Task: estimate the r²SCAN result for a (100) slab of tetragonal Ni₈In (I4/mmm) (7.6 Å thick layer).
Answer: net magnetic moment μ 0.55 μB/atom

Task: estimate the r²SCAN result for a (112̄0) slab of trigonal InZnVF₆ (P312) (10.7 Å thick layer).
Answer: net magnetic moment μ 0.22 μB/atom

Task: estimate the HSE06 result for a (100) slab of tetragonal EuCrO₄ (I4₁/amd) (7.3 Å thick layer).
Answer: net magnetic moment μ 1.17 μB/atom

Task: estimate the LDA result for tetragonal MgSc₂Co (P4/mmm).
Answer: net magnetic moment μ 0.06 μB/atom

Task: estimate the r²SCAN result for orthorhombic K₂V₂H₃FCl₄ (Fmmm).
Answer: net magnetic moment μ 0.33 μB/atom

Q: What does r²SCAN give for a sheet of monoclinic MnTe₂S₆ (C2/m) (1L nanosheet)?
A: The net magnetic moment μ is 0.33 μB/atom.

Q: What does MVS give for monoclinic BaAuFeF₆ (C2)?
A: The net magnetic moment μ is 0.56 μB/atom.

Q: What does optB88-vdW give for a (11-20) film of Co₂Ni₇ (roughly 8 Å in thickness, corresponding to a {211} face of the cubic parent)?
A: The net magnetic moment μ is 0.88 μB/atom.